Calculated properties

When CsCl-type CoSi in Pm-3m is calculated with MVS, the net magnetic moment is 0.37 μB per atom. We ran r²SCAN on K2CaTiS4 in P2/m and found that its hole mass (harmonic mean over directions) is 0.530 m_e.